an O vacancy near the interface of monoclinic HfO2(001) on amorphous SiO2, 0.6 Å into the amorphous SiO2 from interface 2, total charge +1, reaction: H in the O vacancy → the vacancy + H on a nearby anion | DFT (r2SCAN) (remark: one path at one site in one model; the end is hardly a minimum; the products have a lower arrangement; not checked against measurements) | reverse reaction barrier: 0.02 eV | energy change of the reaction (products minus reactants): 2.63 eV
α-cristobalite SiO2(101) with 4.9 single silanols per nm², reaction O-WCl4* + N2H4 → O-WCl3(NHNH2)* + HCl (co-reactant's ligand exchange; following O-H* + WCl5 → O-WCl4* + HCl; the grafted W is bonded to one O and one OH of the surface), 1.63 nm² cell | RPBE//r2SCAN+rVV10 (remark: r2SCAN+rVV10 missed its lab check on barriers; other bonds change too; the saddle may be that of another motion) | energy barrier of the reverse surface reaction, from adsorbed products: 0.14 eV | E_a,overall incl. desorption (largest energy increase from any state to a later one): 1.32 eV
clean (110) facet of GaAs, etch step *AsH2 + *AsH → *As + AsH3(g) (AsH3 forming from AsH2 and a neighbouring AsH; once the site has reacted with 3 HF), 1.35 nm² surface cell | HSE06-D3(BJ)//r2SCAN+rVV10 (remark: not checked against measurements; a higher saddle may lie on the way; the initial surface may have a lower form; the product's form varies between like surfaces; the reference surface relaxed to a lower form; the saddle covers only a later part of the step; the saddle covers only part of the step) | backward activation energy E_a,b (adsorbed products as reference): 1.25 eV
O vacancy near the amorphous La2O3/amorphous SiO2 interface, 1.2 Å into the amorphous SiO2 from interface 1, total charge 0, reaction: Si-Si + HF → Si-F + H-Si | DFT (r2SCAN) (remark: one path at one site in one model; may include a change elsewhere in the stack; the products have a lower arrangement; not checked against measurements) | reverse reaction barrier: 2.71 eV | energy change of the reaction (products minus reactants): -1.19 eV
O vacancy near the a-SiO2/monolayer-MoS2 interface, 3.2 Å into the amorphous SiO2 from interface 1, total charge +1, reaction: Si-H-Si → Si-Si + H on a nearby anion | HSE06+D3(BJ) (remark: one path at one site in one model; the products have a lower arrangement; not checked against measurements) | reverse reaction barrier: 1.84 eV | energy change of the reaction (products minus reactants): 0.38 eV
(100) face of silicon in the 2×1 reconstruction, with each dimer passivated by one NH2 and one H and NH2 confined to one side of the row, etch step (*Si)2(*SiH)Si(NH2) + HBr(g) → (*Si)2(*SiH)SiBr + NH3(g) (HBr replacing NH2), 1.18 nm² surface cell | RPBE//r2SCAN+rVV10 (remark: r2SCAN+rVV10 missed its lab check on barriers; a higher saddle may lie on the way; a lower path may exist; the saddle covers only a later part of the step; the saddle covers only part of the step) | backward activation energy E_a,b (adsorbed products as reference): 0.48 eV
β-Ga2O3(010) covered by 5.8 terminal OH and 5.8 bridging OH groups per nm², etch step *Ga + *OH + HBr(g) → *Ga-Br + H2O(g) (HBr turning OH into H2O), 1.37 nm² surface cell | rev-vdW-DF2//r2SCAN+rVV10 (remark: not checked against measurements; a barrierless path may exist; a higher saddle may lie on the way; the saddle covers only a later part of the step; the saddle covers only part of the step) | backward activation energy E_a,b (adsorbed products as reference): 0.56 eV
Si0.5Ge0.5(100)(2×1) with two Cl per dimer (one on each atom), etch step (*Ge)SiCl3 + *Ge-Cl → *Ge + *Ge + SiCl4(g) (SiCl4 leaving, with a neighbour's Cl; once the site has reacted with 2 Cl2), at the Si that starts bonded to Cl at 2.07, Cl at 2.07, Cl at 2.08, Cl at 2.68 and Ge at 2.55 Å, whose 2.55 Å bond breaks, 1.22 nm² cell | r2SCAN+rVV10 (remark: this method missed its lab check on barriers; includes the strain of a crowded layer; may include the relief of strain in an etched pit; one random arrangement of the alloy) | backward activation energy E_a,b (adsorbed products as reference): 2.16 eV